According to r2SCAN, Fe3CrV8 [C2/m] (remark: doubtful) has a DOS within ~0.4 eV of E_F of 0.889 states/eV per atom, an electron spin polarization in an energy window around E_F of 25.62 % and a maximum atom-resolved spin moment of 1.785 μ_B.

At the LDA level, Bi2CN2O2 [P-3m1] shows an elastic constant C13 of 94.10 GPa, an elastic constant C33 of 181.6 GPa, an elastic constant C44 of 18.90 GPa, a VRH Poisson's ratio of 0.391, an isotropic aggregate V_P of 4.434 km s⁻¹ and a speed of sound (shear waves, polycrystal) of 1.877 km s⁻¹.

According to PBEsol, RuCr3Mo2Mn2 [Pmmm] (remark: doubtful) has a longest Mn–neighbour distance in the first coordination sphere of 2.979 Å.

At the rVV10 level, IrSnSSe3 [Pm] shows a B_0 of 54 GPa.